Calculated properties

## CuAl2 (110) (I4/mcm) grown on GaAsO4 (0001) (P3_121)
r2SCAN+rVV10 results
shortest interfacial contact distance: 1.83 Å
interfacial dipole shift: 0.155 eV

## ZrSi2 (010) (Cmcm)/4H SiC (11-20) contact
r2SCAN+rVV10 with HSE06 band edges results
remark: this method failed a lab check: a barrier's change between two metals on one substrate
electron injection barrier: 1.14 eV
hole injection barrier: 2.00 eV

## ZrNi3 (0001) (P6_3/mmc) grown on ThO2 (111) (Fm-3m)
r2SCAN+rVV10 results
remark: this method failed a lab check: work of separation
work of interfacial separation: 1.36 J/m2

## CsCl-type YRh, (2 2 1) facet
r2SCAN results
E_vac − E_F: 3.11 eV